- Sc$_{5}$AsSe$_{5}$ (C2/m, No. 12), (100)-oriented surface, film thickness 11.4 Å: MACE-MPA-0 (machine-learned potential) surface energy 1.06 J/m2
- Pd4Ag5 (I4/mmm), (001) surface, 6.0 Å film: PET-OMAD-S (machine-learned potential) surface energy 1.42 J/m2
- Sc$_{3}$SeS$_{2}$ (Immm, No. 71), (100)-oriented surface, film thickness 3.7 Å: PET-OMat-S (machine-learned potential) surface energy 0.87 J/m2
- Ta$_{3}$Al (Cmcm, No. 63), (001)-oriented surface, film thickness 4.7 Å: PBEsol surface energy 2.41 J/m2
- MnAgAl$_{2}$ (P4/mmm, No. 123), (110)-oriented surface, film thickness 7.9 Å: HSE06 (remark: doubtful: it includes the strain energy of another functional's geometry) surface energy 1.19 J/m2
- WCo$_{3}$Al$_{2}$ (P4/mmm, No. 123), (110)-oriented surface, film thickness 3.9 Å: PBEsol surface energy 2.72 J/m2
- InAl2As3 (Pmn21), (100) surface, 8.2 Å film: rev-vdW-DF2 (remark: doubtful: it includes the strain energy of another functional's geometry) surface energy 0.75 J/m2
- LaNiAs2 (P4/nmm), (100) surface, 5.9 Å film: HSE06 (remark: doubtful: it includes the strain energy of another functional's geometry) surface energy 1.03 J/m2
- ScPd6Ga2 (C2/m), (110) surface, 7.7 Å film: PET-OMAD-S (machine-learned potential) surface energy 1.40 J/m2
- KCrS$_{2}$ (P$\bar{3}$m1, No. 164), (11$\bar{2}$0)-oriented surface, film thickness 7.2 Å: mBEEF (remark: doubtful: it includes the strain energy of another functional's geometry) surface energy 0.54 J/m2
- IrAl$_{3}$ (Cmcm, No. 63), (001)-oriented surface, film thickness 12.7 Å: HSE06 (remark: doubtful: it includes the strain energy of another functional's geometry) surface energy 1.99 J/m2
- SrIrCoSi$_{2}$ (I$\bar{4}$m2, No. 119), (100)-oriented surface, film thickness 6.0 Å: r²SCAN surface energy 1.64 J/m2
- Ti$_{5}$ZnGa$_{2}$ (I4/mmm, No. 139), (100)-oriented surface, film thickness 6.0 Å: MACE-MPA-0 (machine-learned potential) surface energy 1.63 J/m2
- Cd4ZnO5 (R3m), (11-20) surface, 3.5 Å film: HISS (remark: doubtful: it includes the strain energy of another functional's geometry) surface energy 0.59 J/m2
- Hf$_{2}$Rh$_{2}$Au (P4/mbm, No. 127), (100)-oriented surface, film thickness 11.0 Å: optB88-vdW (remark: doubtful: it includes the strain energy of another functional's geometry) surface energy 2.00 J/m2
- InGa$_{2}$Te$_{4}$ (I$\bar{4}$2m, No. 121), (101)-oriented surface, film thickness 16.3 Å: AM05 (remark: doubtful: it includes the strain energy of another functional's geometry) surface energy 0.25 J/m2